Simulation summary

Crystal & Space group & Case & Theory & Remark & Result & experimental value \\
\hline
Fe3CoPdPt & P2/m & 2 + 2 superlattice & r2SCAN meta-GGA & - & net moment 1.90 μB per atom & - \\
Y$_{4}$Ru$_{2}$Zn$_{2}$BC & P4/mmm & m/n superlattice, m = 1, n = 1 & r2SCAN meta-GGA & - & density of states within about 0.4 eV of the Fermi level 0.444 states/eV per atom & - \\
WPtPd & Imm2 & - & DFT (PBEsol) & - & energy of formation -0.27 eV per atom & - \\
intermetallic SrEu$_{2}$Bi$_{2}$ & P$\bar{3}$m1 & - & TASK & - & net moment 2.80 μB per atom & - \\
intermetallic AgAu & Pmma & m/n superlattice, m = 1, n = 1 & DFT-LDA & - & volume 16.5 Å³ per atom & - \\
FrKAgAuTe$_{2}$ & P$\bar{3}$m1 & m/n superlattice, m = 2, n = 2 & HSE06 hybrid DFT & doubtful: the gap is so narrow that the bands may be inverted & hole mass (harmonic mean over directions) 0.046 m_e & - \\
magnesium cadmium telluride MgCdTe$_{2}$ & C2/m & - & r2SCAN meta-GGA & - & density 5.957 g/cm³; mean distance to the nearest neighbour 3.000 Å; lattice constant a 14.13 Å; lattice constant b 4.252 Å; lattice constant c 7.383 Å; β of the conventional cell 99.96 ° & - \\
gold indium bismuth antimonide Au$_{3}$InBiSb & Cmmm & m/n superlattice, m = 1, n = 1 & HSE06 hybrid DFT & doubtful: it includes the strain energy of another functional's geometry & energy of formation -0.02 eV per atom & - \\
intermetallic Pd$_{5}$Pt$_{5}$Ru$_{2}$ & Pmmm & m/n superlattice, m = 1, n = 1 & SevenNet-0 (machine-learned potential) & - & volume 15.4 Å³ per atom & - \\
TaMoIrRh & Pmmm & - & DFT-LDA & doubtful: it includes the strain energy of another functional's geometry & energy of formation -0.41 eV per atom & - \\
intermetallic AgAuAl$_{2}$ & P$\bar{1}$ & m/n superlattice, m = 2, n = 2 & MACE-MPA-0 (machine-learned potential) & - & volume 17.3 Å³ per atom & - \\
B$_{2}$AsP & P$\bar{4}$m2 & m/n superlattice, m = 4, n = 4 & GFN1-xTB (tight binding) & - & hole mass (harmonic mean over directions) 0.220 m_e & - \\
intermetallic Mo$_{2}$Fe$_{3}$Co$_{2}$Ni$_{3}$ & Pc & m/n superlattice, m = 2, n = 2 & r2SCAN meta-GGA & doubtful: it relaxed to a cell whose proportions differ from the given one's by over 8% & volume 11.9 Å³ per atom & - \\
zirconium disulfide & Fm$\bar{3}$m & - & r2SCAN meta-GGA & - & energy of formation -1.51 eV per atom & ZrS2 (P-3m1): formation enthalpy = -135.3 kcal/mol (298 K) \\
cadmium mercury selenide CdHgSe$_{2}$ & P$\bar{4}$m2 & m/n superlattice, m = 1, n = 1 & Stillinger-Weber (force field) & - & volume 27.9 Å³ per atom & - \\
barium strontium oxide BaSrO$_{2}$ & P$\bar{6}$m2 & m/n superlattice, m = 3, n = 3 & r2SCAN meta-GGA & - & shear modulus (Hill average) 37.68 GPa; Young's modulus (Hill average) 97.96 GPa; Poisson's ratio (Hill average) 0.300; longitudinal speed of sound in a polycrystal 4.807 km/s; transverse speed of sound in a polycrystal 2.571 km/s; elastic Debye temperature 322.0 K & - \\
intermetallic Ir$_{4}$CoPtNi$_{2}$ & P$\bar{4}$m2 & m/n superlattice, m = 1, n = 1 & MS1 & doubtful: it includes the strain energy of another functional's geometry & energy of formation 0.03 eV per atom & - \\
intermetallic TaTiNbMo$_{3}$ & P2/m & m/n superlattice, m = 1, n = 1 & r2SCAN meta-GGA & - & mean distance from Ta to its 14 nearest neighbours 2.975 Å; mean distance from Ti to its 14 nearest neighbours 2.968 Å & - \\
Co3Pt & Pmmn & - & PBEsol+DMFT & - & largest lasting moment of a d shell in the paramagnet 0.893 μB; largest instantaneous moment of a d shell 1.668 μB; mass enhancement of the quasiparticles 2.268 & - \\
Ti2TaNbBi2 & P4mm & 1 + 1 superlattice & r2SCAN meta-GGA & - & density 11.06 g/cm³; mean distance to the nearest neighbour 2.898 Å; lattice constant a 3.609 Å; lattice constant c 9.080 Å; mean distance from Nb to its 10 nearest neighbours 2.998 Å; mean distance from Ta to its 10 nearest neighbours 2.994 Å & - \\
PdCuSe4 & P2/m & - & rSCAN & doubtful: it includes the strain energy of another functional's geometry & energy of formation -0.19 eV per atom & - \\
intermetallic CoAg$_{2}$NiAl$_{4}$ & Pmmm & - & DFT (PBEsol) & - & energy of formation -0.37 eV per atom & - \\
rutile titanium dioxide & P4$_{2}$/mnm & - & TASK & - & onset of strong absorption (10 per μm) 3.504 eV; reflectance at 589 nm 20.25 %; refractive index at 589 nm 2.636; extinction coefficient at 589 nm 0.000; refractive index at 193 nm 1.729; extinction coefficient at 193 nm 0.858 & refractive index = 2.616 (rutile, at 589 nm, lower of two principal indices) \\
Rh2PtAl4 & R-3m & - & r2SCAN-L & - & density of states within about 0.4 eV of the Fermi level 0.278 states/eV per atom & - \\
intermetallic MnNi$_{2}$Pd$_{2}$Cu$_{3}$ & P4mm & m/n superlattice, m = 1, n = 1 & mBEEF & - & net moment 0.61 μB per atom & - \\
intermetallic Ti$_{6}$NiPt & Pm$\bar{3}$ & m/n superlattice, m = 1, n = 1 & PET-OMat-S (machine-learned potential) & - & shear modulus (Hill average) 51.58 GPa; Young's modulus (Hill average) 137.8 GPa; highest zone-centre vibration of the computed cell 313.6 cm⁻¹; Poisson's ratio (Hill average) 0.336; longitudinal speed of sound in a polycrystal 5.378 km/s; transverse speed of sound in a polycrystal 2.674 km/s & - \\
Cr6SnGe & P-3m1 & 2 + 2 superlattice & HSE06 hybrid DFT & - & energy of formation 0.92 eV per atom & - \\
BaSnN2 & I-42d & - & HSE06 hybrid DFT & - & mean electron mass 0.30 electron masses & - \\
ZnGa$_{2}$Se$_{2}$S$_{2}$ & Cmm2 & m/n superlattice, m = 1, n = 1 & HSE06 hybrid DFT & - & density 4.480 g/cm³; mean distance to the nearest neighbour 2.348 Å; lattice constant a 7.474 Å; lattice constant b 7.645 Å; lattice constant c 5.538 Å; mean distance from Se to its 3 nearest neighbours 2.429 Å & - \\
erbium bismuth selenide Er$_{2}$BiSe & R$\bar{3}$m & - & HSE06 hybrid DFT & - & volume 26.8 Å³ per atom & - \\
NbS$_{2}$H & - & freestanding sheet, double layer, interlayer rotation 180°, S–S eclipsed across the interface & r2SCAN+D3(BJ) & - & binding energy of the two layers 0.274 J/m² & - \\
hafnium vanadium nickel germanide HfVNi$_{2}$Ge$_{2}$ & Pmm2 & m/n superlattice, m = 1, n = 1 & r2SCAN meta-GGA & - & density of states within about 0.4 eV of the Fermi level 0.715 states/eV per atom; spin polarisation near the Fermi level 25.95 %; largest spin moment on one atom 1.905 μB & - \\